Computed values

According to revPBE, orthorhombic Cu₂O (Cmcm) (remark: doubtful: it includes the strain energy of another functional's geometry) has a formation energy from the elements of -0.24 eV atom⁻¹. In the lab, Cu2O (Pn-3m) shows a formation enthalpy of -169 kJ/mol, or -0.584 eV/atom (298 K). At the PET-MAD-S 1.6 (machine-learned potential) level, HfGeSi (Fdd2) shows an arithmetic mean of the Voigt and Reuss shear moduli of 82.82 GPa, an isotropic Young's modulus in the Voigt–Reuss–Hill (VRH) scheme of 201.1 GPa, a Poisson's ratio ν_H in the Hill approximation of 0.214, a polycrystalline longitudinal sound velocity of 4.984 km s⁻¹, a polycrystalline shear wave velocity of 3.005 km s⁻¹ and a Debye temperature (elastic) of 385.8 K. At the PET-OMAD-S (machine-learned potential) level, trigonal GeSi₃ (P3m1) shows a lowest zone-center optical phonon frequency (negative if imaginary) of 76.90 cm^-1. According to GW (G0W0@PBEsol), wurtzite BeS (P63mc) has a calculated energy band gap of 5.09 eV. In the lab, BeS (F-43m) shows a band gap of 5.5 eV.